Computed values

crystal, space group, system, functional, remark, result
FeB3, C2/m, -, r²SCAN, -, D_calc 4.94 g/cm³; decomposition energy (negative if stable) 41 meV/atom; atomisation energy per atom 5.90 eV/atom; DOS at the Fermi level 0.27 per eV per atom
Mo3Ga2O12, P2/c, -, r2SCAN+U, -, enthalpy of formation -1.95 eV/atom
Ba2CeO4, Pbam, (010) surface, r²SCAN, -, specific surface energy 0.80 J/m²
(001)-oriented ThBi24Pb3Te12Se12S4 surface, Cm, -, r²SCAN, "on the S side of (001), O next to Th, H to S", "ΔE‡_diss from H2O(g) (r²SCAN) 0.08 eV; ΔE‡_diss(H2O*, r²SCAN) 0.75 eV; r2SCAN transition-state energy for H2O dissociation 0.08 eV; EFS(H2O dissociation, adjacent fragments, r²SCAN) -0.14 eV"
Si3O6S, P1, -, HSE, -, computed direct band gap 3.45 eV
ordered Hg0.5Cd0.25Zn0.25Te, I-4, -, r2SCAN+rVV10, -, magnetic moment per atom 0.00 Bohr magnetons per atom
(001)-oriented ordered Ba4.5Ca1.5La2Fe4O15 surface, P1, -, r2SCAN+U, -, specific surface energy 1.06 J/m²
ordered W0.5Mo0.5Te2, P-6m2, neutral molybdenum vacancy (V_Mo), r2SCAN+rVV10, -, M_tot(with vacancy) − M_tot(pristine) 4 μB
(0001)-oriented Pt8Na surface, P-3m1, -, r²SCAN, -, work function Φ 3.87 eV
Ir5Mn, P2/m, -, r²SCAN, -, average energy of a set of vacancies 1.79 eV
(101)-oriented ordered CuSe0.5S0.5 surface, I-42d, -, r²SCAN, -, specific surface energy 0.51 J/m²
(001)-oriented Al4CuPtNa2Ge2 surface, I4/mmm, -, GGA-PBEsol, -, specific surface energy 0.23 J/m²
AlCrO3, P63/mmc, -, r²SCAN, -, D_calc 4.46 g/cm³; decomposition energy (negative if stable) 38 meV/atom; atomisation energy per atom 5.95 eV/atom
LiB22N22, C2/m, -, r2SCAN+D4, the magnetic order is undecided, largest site-resolved magnetic moment 0.08 μB; magnetisation μ0M 0.03 T
Sc7Mg3N9, Amm2, -, r²SCAN, -, enthalpy of formation -1.73 eV/atom
Cs2SnTe4, Pnma, -, "a learned potential, on slabs that it relaxed and DFT didn't", -, "average surface energy of the equilibrium crystal shape from slabs relaxed with a machine-learned potential rather than DFT 0.28 J/m²; fractional contribution of the dominant facet family to the Wulff surface area, using MLFF-relaxed rather than DFT-relaxed slabs 41 %; flatness of the Wulff polyhedron based on surface slabs relaxed only with a machine-learned force field 1.12; elongation of the equilibrium crystal shape from slabs relaxed with a machine-learned potential rather than DFT 1.48; Wulff shape sphericity (MLIP-relaxed slabs, no DFT relaxation) 0.91"